Calculated properties

compound; system; method; remark; result
Sb at the Σ7 (21-30)[0001] symmetric tilt grain boundary in hcp Ru; substituting for Ru 0.6 Å from the boundary plane, one solute atom per 0.61 nm²; r2SCAN; this method missed its lab check; solute segregation energy, referenced to a substitutional site in bulk Ru (negative values favour segregation) -0.77 eV
Mg at the coincidence interface of Ru(0001) with O-terminated α-quartz SiO2(0001); one solute atom per 0.82 nm², matched at 13:4 surface cells, rotated by 13.9°, SiO2 strained by -0.9% and -0.9%; RPBE; "not checked against measurements; an idealized interface, with no sites tried inside the SiO2; a lower, rearranged form isn't counted"; ΔE_seg for the most stable segregation site, bulk Ru substitutional reference (negative = attractive) -3.13 eV